Formula, Case, Theory, "Share of the mode's kinetic energy (on a nearby C, the 4th highest in share of 4 such)", Share of the mode's kinetic energy (on a C 1.75 Å from the defect's B)
4H-SiC, "B at the C position next to Al at the Si position, 4H polytype, charge +4, C3v symmetry, local vibrational mode: the highest of 2, mostly of atoms other than the defect's B, 2-fold degenerate, in a phonon gap", r2SCAN, 0.04, 0.04